First-principles data

According to HSE, polar orthorhombic (Pca21) ZrO$_2$ with Ca on 6.25% of the cation sites and compensating vacancies on 3.12% of the O sites (stress-free, one quasi-random Zr30Ca2O62 cell, single domain, axis 1 the long one and 3 along the polarization as counted from fluorite) (remark: not checked against measurements; the polar phase is strongly distorted) has a piezoelectric charge constant d33 of 0.9 pm/V, a piezoelectric charge constant d31 of 4.9 pm/V, a piezoelectric charge constant d32 of -4.7 pm/V, a piezoelectric charge constant d15 of 2.6 pm/V, a piezoelectric charge constant d24 of 12.1 pm/V and a d33,f (clamped film, along c) of 0.58 pm/V.
At the HSE06 ΔSCF on r2SCAN geometries level, an O atom (neighbours In at 2.01 Å (which has 5 O), In at 2.12 Å (6 O), In at 2.20 Å (5 O); 2.64 Å from the defect) at an O vacancy holding one H (charge -1; as H on metal; the missing O was bonded to 2 In and 1 Ga; nearest metals In at 1.9 Å, In at 2.1 Å, Ga at 2.9 Å, In at 3.1 Å and Ga at 3.2 Å) in amorphous In-Ga-Zn oxide (In:Ga:Zn = 4:2:3) (remark: not checked against measurements; a learned potential made the glass; it may ionize in a larger cell; metals trap two of the electrons, and in HSE06 such forms are almost never as stable as charge +1; includes a lasting rearrangement of the glass; without the cell's charged background, about 0.2 eV higher per unit of positive charge) shows a XPS chemical shift ΔE$_b$ of the O 1s level relative to its mean in the defect-free film of -0.60 eV.
According to transition-state theory on rev-vdW-DF2//r2SCAN+rVV10, octylphosphonic acid adsorbed on clean (110) facet of Mo (1.54 nm² cell) (remark: this method missed its lab check on desorption; crowded by its periodic images) has an Arrhenius parameter E$_a$ of molecular desorption at 250 °C of 2.17 eV, a log10 of the rate coefficient for molecular desorption in s⁻¹ at 150 °C of -5.3, a log10 of the rate coefficient for molecular desorption in s⁻¹ at 250 °C of -0.3, a log10 of the rate coefficient for molecular desorption in s⁻¹ at 350 °C of 3.1 and a log10 of the rate coefficient for molecular desorption in s⁻¹ at 450 °C of 5.4.
According to r2SCAN-D4//ωB97X-D3(BJ), the gas-phase dissociative ionization e⁻ + Rh(acac)(C4H6) → Rh(acac) + 1,3-C4H6⁺ + 2 e⁻ (acac: acetylacetonato, ligand: butadiene) (remark: not checked against measurements; a ground state's spin is unsure) has a thermodynamic threshold energy at 0 K of 12.01 eV.
According to GGA-PBEsol, a (001) superlattice of rutile TiO2 and GeO2 (3 and 1 cation planes in turn, stress-free, space group Amm2, the ideal rutile cell's axes a ≤ b) (remark: not checked against measurements; undoped rutile TiO2 comes out much too soft) has a site-averaged Ti polar displacement δ$_a$ of 0.078 Å, an average Ti polar off-centering along b of 0.078 Å and a mean Ti polar displacement ⟨u$_c$⟩ of 0.000 Å.
According to HSE06 + transition-state theory with a kT/h prefactor, Si dangling bond back-bonded to two N and one O near the Si$_2$N$_2$O/Si(001) interface (3.5 Å into the amorphous Si2N2O from interface 1, total charge 0, reaction: Si-H + H2O → Si-OH + H2) (remark: one path at one site in one model; not checked against measurements) has a decadic logarithm of the forward rate constant in 1/s, corrected for zero-point energy, at 125 °C of -6.6, a decadic logarithm of the forward rate constant in 1/s, corrected for zero-point energy, at 400 °C of 1.6, a log10 of the ZPE-corrected reverse rate constant in s⁻¹ at 125 °C of -9.3 and a log10 of the ZPE-corrected reverse rate constant in s⁻¹ at 400 °C of 0.0.
According to HSE06 ΔSCF on r2SCAN geometries, an O atom (neighbours In at 2.05 Å (which has 5 O), In at 2.10 Å (6 O), In at 2.12 Å (6 O)) in amorphous In-Ga-Zn oxide (In:Ga:Zn = 5:1:3) (defect-free, quenched sample 3) (remark: not checked against measurements; a learned potential made the glass) has a XPS chemical shift ΔE$_b$ of the O 1s level relative to its mean in the defect-free film of -0.55 eV.
At the DD-PBE0 level, (O$_2$)_i in amorphous In–Ga–Zn–O (In:Ga:Zn = 10:1:1) (at a site beside a void where it rests at charge 0 as a triplet O2 molecule, with O bonded to Zn at 2.49 Å, and O bonded to no metal) (remark: a learned potential made the glass; not checked against measurements, and a related check on crystals missed; one site in one model; includes a lasting rearrangement of the glass) shows a correlation energy U including structural relaxation of -0.70 eV.